{"compound": "Al2PtTi3C", "space_group": "Fd-3m, No. 227", "method": "r²SCAN", "bare plasma frequency ωpl [eV]": 1.90, "root-mean-square Fermi velocity [×10⁵ m/s]": 1.44, "electrical resistivity times electron MFP [×10⁻¹⁶ Ω m²]": 22.4}
{"compound": "AuRh2Mg3", "space_group": "P4/mmm, No. 123", "method": "r²SCAN", "bare plasma frequency ωpl [eV]": 5.23, "root-mean-square Fermi velocity [×10⁵ m/s]": 7.24, "electrical resistivity times electron MFP [×10⁻¹⁶ Ω m²]": 13.6, "lowest Drude plasma frequency [eV]": 5.08, "largest intraband plasma frequency [eV]": 5.53, "ρλ along the most favorable axis [×10⁻¹⁶ Ω m²]": 13.6}